First-principles data

AuNiSb2 in P-3m1 | PET-OMat-S (machine-learned potential) | volume: 20.9 Å³/atom
InAlN2 in P3m1 | GGA-PBE | volume: 13.3 Å³/atom